crystal, symmetry, functional, ΔEf [eV per atom]
Mg4SnS5, "Immm, orthorhombic", PET-OMAD-S (machine-learned potential), -1.2